Pt-Au-Cu compound Pt₂AuCu₅ in I4/mmm, no. 139, neutral platinum antisite on the copper site (next to 2 Au, 6 Cu and 4 Pt), 32-atom host supercell, chemical potentials taken from the elemental phases; r2SCAN; energy of formation: 0.38 eV
W₃MoSe₆Te₂ in Imm2, no. 44, neutral vacant selenium site (next to 3 W), 24-atom host supercell, chemical potentials taken from the elemental phases; HSE06 (remark: doubtful: it includes the strain energy of another functional's geometry); energy of formation: 3.21 eV
SnGe₁₁Si₄ in P1, no. 1, neutral vacant germanium site (site 11 of 11), 32-atom host supercell, chemical potentials taken from the elemental phases; r2SCAN; energy of formation: 2.99 eV
Au-Cu compound Au₁₃Cu₃ in Amm2, no. 38, neutral copper antisite on the gold site (site 1 of 7), 32-atom supercell, Au-rich conditions; PBEsol; energy of formation: -0.11 eV
Zr-Co-Ga compound ZrCoGa₂ in Cmcm, no. 63, neutral interstitial nitrogen atom, 32-atom host supercell, chemical potentials taken from the elemental phases; r2SCAN+rVV10 (remark: doubtful: it includes the strain energy of another functional's geometry); energy of formation: 0.03 eV
Pt₉Sn₂Sb (platinum tin antimonide) in P4/mmm, no. 123, neutral interstitial nitrogen atom, 24-atom host supercell, chemical potentials taken from the elemental phases; PET-OMat-S (machine-learned potential); energy of formation: 3.69 eV
La-Ni-Pb compound La₄Ni₃Pb₄ in R3, no. 146, neutral nickel antisite on the lead site (7-fold site), 33-atom host supercell, chemical potentials taken from the elemental phases; MACE-MPA-0 (machine-learned potential); energy of formation: -0.63 eV
Tl2ZrS3 in P21/m, neutral S vacancy (3-fold site), 24-atom cell, from the pure elements; r2SCAN-L (remark: doubtful: it includes the strain energy of another functional's geometry); energy of formation: 3.72 eV
Ta-W-Mo compound TaW₂Mo₄ in I4mm, no. 107, neutral vacant tungsten site (8-fold site), 35-atom host supercell, chemical potentials taken from the elemental phases; PET-OMAD-S (machine-learned potential); energy of formation: 3.63 eV
Cd₅SSe₃Te in Cm, no. 8, neutral sulfur antisite on the selenium site (site 2 of 3), 30-atom host supercell, chemical potentials taken from the elemental phases; PBEsol; energy of formation: -0.10 eV
In₆GaAlN₈ (indium gallium aluminum nitride) in Pm, no. 6, neutral nitrogen self-interstitial, 32-atom host supercell, chemical potentials taken from the elemental phases; r2SCAN+rVV10 (remark: doubtful: it includes the strain energy of another functional's geometry); energy of formation: 2.41 eV
CaCoPdGe₂ (calcium cobalt palladium germanide) in I-4m2, no. 119, neutral germanium antisite on the palladium site, 25-atom host supercell, chemical potentials taken from the elemental phases; PBEsol; energy of formation: 1.59 eV
Mg2NiIn8 in P4/mmm, neutral B interstitial, 33-atom cell, from the pure elements; r2SCAN; energy of formation: 1.84 eV
CsH₂N in P1, no. 1, neutral vacant cesium site, 52-atom host supercell, chemical potentials taken from the elemental phases; HSE06 (remark: doubtful: it includes the strain energy of another functional's geometry); energy of formation: 3.03 eV
BaPdGa6 in P4/mmm, neutral Ga-on-Pd antisite, 32-atom cell, from the pure elements; MACE-MPA-0 (machine-learned potential); energy of formation: 1.30 eV
Ti₃VGe₄Si₄ in C2, no. 5, neutral silicon antisite on the germanium site (next to 3 Ge, 2 Si, 2 Ti and 3 V), 36-atom host supercell, chemical potentials taken from the elemental phases; MACE-MPA-0 (machine-learned potential); energy of formation: -0.16 eV
Nb₃CN₂ in Immm, no. 71, neutral vacant niobium site (site 1 of 2), 30-atom host supercell, chemical potentials taken from the elemental phases; PET-OMat-S (machine-learned potential); energy of formation: 1.69 eV
Mg2Pt5Cu in I4/mmm, neutral Mg vacancy, 32-atom cell, from the pure elements; LDA (remark: doubtful: it includes the strain energy of another functional's geometry); energy of formation: 4.02 eV
Mg-Pt-Pd compound Mg₂Pt₃Pd₈ in P-1, no. 2, neutral vacant palladium site (next to 2 Mg, 8 Pd and 2 Pt), 26-atom host supercell, chemical potentials taken from the elemental phases; rev-vdW-DF2 (remark: doubtful: it includes the strain energy of another functional's geometry); energy of formation: 1.20 eV
Sn₂Ge₃S₂Se₃ in Cm, no. 8, neutral vacant germanium site (next to 2 S and 4 Se), 30-atom host supercell, chemical potentials taken from the elemental phases; PBEsol; energy of formation: 0.40 eV
Ca-Y-Pt compound Ca₃YPt₄ in I4/mmm, no. 139, neutral vacant calcium site (8-fold site), 32-atom host supercell, chemical potentials taken from the elemental phases; BEEF-vdW (remark: doubtful: it includes the strain energy of another functional's geometry); energy of formation: 2.82 eV
RuCo₃Si₈ (ruthenium cobalt silicide) in Fmmm, no. 69, neutral vacant cobalt site (site 1 of 2), 24-atom host supercell, chemical potentials taken from the elemental phases; HSE06 (remark: doubtful: it includes the strain energy of another functional's geometry); energy of formation: 1.60 eV
Ag-Sn-Bi compound Ag₄SnBi in F-43m, no. 216, neutral vacant silver site, 24-atom host supercell, chemical potentials taken from the elemental phases; PBEsol; energy of formation: 0.66 eV
Mg2Hg5Te7 in Cm, neutral Mg vacancy (site 2 of 2), 42-atom cell, from the pure elements; LAK (remark: doubtful: it includes the strain energy of another functional's geometry); energy of formation: 3.47 eV